Calculated properties

Q: What does DFT-r2SCAN give for a substitutional Bi impurity at the C site (Bi(C)) in 4H-SiC (#186) (site 2b, first coordination shell 4 × Si, average site–Si distance 1.88 Å)?
A: The closest bismuth–silicon distance, charge state +2 is 2.36 Å, the off-center distance of the Bi dopant, charge state +2 is 0.04 Å, the closest bismuth–silicon distance, charge state +1 is 2.35 Å, the off-center distance of the Bi dopant, charge state +1 is 0.02 Å, the closest bismuth–silicon distance, charge state 0 is 2.34 Å and the off-center distance of the Bi dopant, charge state 0 is 0.04 Å.